{"compound": "F-43m AlSb(110) on I-42d ZnSnSb2(110)", "method": "r²SCAN+rVV10", "remark": "not checked against measurements", "valence band offset ΔEv (positive if lower in the substrate) [eV]": -0.53, "conduction band offset ΔEc (positive if lower in the substrate) [eV]": 0.67}
{"compound": "BaZrO3(100) grown on InGaO3(11-20)", "method": "r²SCAN+rVV10", "interface separation energy [J m⁻²]": 1.90, "shortest interfacial contact distance [Å]": 2.08, "interface dipole potential [eV]": -2.97}
{"compound": "TaTe2(20-1) grown on tetragonal ZrO2(101)", "method": "r²SCAN+rVV10", "remark": "this method failed a lab check: work of separation", "interface separation energy [J m⁻²]": 0.48}
{"compound": "Pm-3m TiRu(111) on P63/mmc Na3P(0001)", "method": "r²SCAN+rVV10 with HSE06 band edges", "remark": "this method failed a lab check: a barrier's change between two metals on one substrate", "n-type SBH [eV]": -0.38, "p-type SBH [eV]": 1.54}
{"compound": "interface between YSi and SiGe(110)", "method": "r²SCAN with HSE06 band edges", "n-type SBH [eV]": 0.71, "p-type SBH [eV]": 0.33}
{"compound": "AlAs–Ga0.0625Al0.9375P heterointerface, strained to GaAs0.75P0.25 (001)", "method": "HSE06 with spin–orbit coupling", "conduction band offset ΔEc (positive if lower in the first layer) [eV]": -0.320, "valence band offset ΔEv (positive if lower in the second layer) [eV]": 0.411, "computed band gap of the first layer [eV]": 1.888, "computed band gap of the second layer [eV]": 1.980}
{"compound": "TbAs(100)/CdTe(100) Schottky contact", "method": "r²SCAN+rVV10 with HSE06 band edges", "remark": "this method failed a lab check: a barrier's change between two metals on one substrate; 4f levels left out", "n-type SBH [eV]": 0.62, "p-type SBH [eV]": 0.67}
{"compound": "PtIn2(111)/MgTiO3(0001) Schottky contact", "method": "r²SCAN+rVV10 with HSE06 band edges", "remark": "this method failed a lab check: a barrier's change between two metals on one substrate", "n-type SBH [eV]": 1.04, "p-type SBH [eV]": 4.23}
{"compound": "interface between ZrNi3 and CdZnTe2(110)", "method": "r²SCAN with HSE06 band edges", "remark": "this method failed its lab check", "n-type SBH [eV]": 0.27, "p-type SBH [eV]": 1.20}
{"compound": "film of Ga2AsP(001) [zincblende (100)] on Al5C3N(0001)", "method": "r²SCAN+rVV10 with HSE06 band edges", "valence band offset ΔEv (positive if lower in the substrate) [eV]": 0.87, "conduction band offset ΔEc (positive if lower in the substrate) [eV]": 0.33}
{"compound": "interface between PtIn2 and AlGaAs2(001)", "method": "r²SCAN", "interfacial energy γ [J m⁻²]": 0.90}
{"compound": "crystalline Nb3Pb deposited on HfO2, interfacial oxygen 4.5 nm⁻²", "method": "r²SCAN", "remark": "a learned potential made the glass; this method failed its lab check", "effective work function (EWF) [eV]": 4.140}
{"compound": "film of AlInP2(100) [zincblende (110)] on ZnSe(110)", "method": "r²SCAN+rVV10 with dielectric-dependent hybrid r²SCAN band edges", "remark": "not checked against measurements", "valence band offset ΔEv (positive if lower in the substrate) [eV]": 0.64, "conduction band offset ΔEc (positive if lower in the substrate) [eV]": 0.26}
{"compound": "FePt(001) grown on Co2Al9(001)", "method": "r²SCAN+rVV10", "interface separation energy [J m⁻²]": 5.20, "shortest interfacial contact distance [Å]": 2.53, "interfacial contact potential [eV]": 1.08}
{"compound": "ScRh3(100)/AlInAs2(001) [zincblende (100)] Schottky contact", "method": "r²SCAN+rVV10 with HSE06 band edges", "remark": "this method failed a lab check: a barrier's change between two metals on one substrate", "n-type SBH [eV]": 0.51, "p-type SBH [eV]": 0.89}
{"compound": "SrSn(010)/AlO2H(100) Schottky contact", "method": "r²SCAN+rVV10 with HSE06 band edges", "remark": "this method failed a lab check: a barrier's change between two metals on one substrate", "n-type SBH [eV]": 1.81, "p-type SBH [eV]": 6.04}
{"compound": "GaN–Mg0.9Al0.1O1.05 interface", "method": "r²SCAN", "remark": "a learned potential made the glass", "ρ (insulator) [g/cm^3]": 2.874, "ion-clamped dielectric constant of the insulator": 2.842}
{"compound": "Pt(111)–AlF3(10−10) interface", "method": "r²SCAN+rVV10 with HSE06 band edges", "n-type SBH [eV]": 3.39}
{"compound": "film of rhombohedral Ga2O3(10-11) on HoN(100)", "method": "r²SCAN+rVV10 with HSE06 band edges", "remark": "4f levels left out", "valence band offset ΔEv (positive if lower in the substrate) [eV]": -2.55, "conduction band offset ΔEc (positive if lower in the substrate) [eV]": 1.26}
{"compound": "ScAl3(111)/hexagonal BN(0001) Schottky contact", "method": "r²SCAN+rVV10 with HSE06 band edges", "remark": "this method failed a lab check: a barrier's change between two metals on one substrate", "n-type SBH [eV]": 2.82, "p-type SBH [eV]": 2.70}
{"compound": "GaSb–SiO2 interface", "method": "r²SCAN", "remark": "a learned potential made the glass; this method failed its lab check", "ρ (insulator) [g/cm^3]": 2.308, "ion-clamped dielectric constant of the insulator": 2.179}
{"compound": "interface between Nb3Sn and O-terminated diamond(001)", "method": "r²SCAN", "interfacial energy γ [J m⁻²]": -4.01}
{"compound": "AlB2-type YSi2(10-10)/InGaN2(100) [wurtzite (11-20)] Schottky contact", "method": "r²SCAN+rVV10 with HSE06 band edges", "remark": "this method failed a lab check: a barrier's change between two metals on one substrate", "n-type SBH [eV]": -0.22, "p-type SBH [eV]": 1.82}
{"compound": "Ti3Ta deposited on Al2O3", "method": "r²SCAN with HSE06 band edges", "remark": "a learned potential made the glass; doubtful", "p-type SBH [eV]": 4.652}
{"compound": "Ru2Si(100) grown on MgTi2O5(001)", "method": "r²SCAN+rVV10", "shortest interfacial contact distance [Å]": 1.91, "interface dipole potential [eV]": -0.06}
{"compound": "Ga_Si at the A-type NiSi2/Si(111) interface", "system": "incorporated dose: 1.95x10^14 at/cm2", "method": "r²SCAN", "remark": "an idealized interface; this method failed its lab check", "energy with respect to the main interfacial site when replacing Si in the silicon interior [eV]": 0.63, "energy at the substitutional site in the sixth Si atomic layer relative to the main interface site [eV]": 0.61, "energy change on moving the impurity from the main interface site to a substitutional site in the third atomic layer of Si [eV]": 0.55, "energy change on moving the impurity from the main interface site to a substitutional site in the second atomic layer of Si [eV]": 0.52, "relative energy when substituting for Si in the first Si atomic layer (main interface site = 0) [eV]": 0.45, "energy of the Si-site substitutional defect in the first atomic layer on the NiSi2 side, relative to the primary interface site [eV]": 0.05}
{"compound": "film of cubic GaN(100) on BeO2H2(001)", "method": "r²SCAN+rVV10 with HSE06 band edges", "valence band offset ΔEv (positive if lower in the substrate) [eV]": 2.23, "conduction band offset ΔEc (positive if lower in the substrate) [eV]": -2.37}
{"compound": "interface between ScGe and AlN(0001)", "method": "r²SCAN with HSE06 band edges", "remark": "this method failed its lab check", "n-type SBH [eV]": 2.14, "p-type SBH [eV]": 3.47}
{"compound": "Pd(111)–LiTaO3(10−10) interface", "method": "r²SCAN+rVV10", "remark": "this method failed a lab check: a work of adhesion's change between two substrates", "work of interfacial separation per unit area [J m⁻²]": 1.06, "Wad (capped at 2γ_metal) [J m⁻²]": 1.06, "Young–Dupré contact angle [deg]": 116}
{"compound": "Re(0001) grown on Fe3Al(111)", "method": "r²SCAN+rVV10", "interface separation energy [J m⁻²]": 4.25, "shortest interfacial contact distance [Å]": 2.42, "interfacial contact potential [eV]": 1.46}
{"compound": "film of AlN(10-10) on Te(10-10)", "method": "r²SCAN+rVV10 with HSE06 band edges", "valence band offset ΔEv (positive if lower in the substrate) [eV]": -1.98, "conduction band offset ΔEc (positive if lower in the substrate) [eV]": 3.25}
{"compound": "interface between Rh3Te2 and Si(111)", "method": "r²SCAN with HSE06 band edges", "remark": "this method failed its lab check", "n-type SBH [eV]": 0.60, "p-type SBH [eV]": 0.52}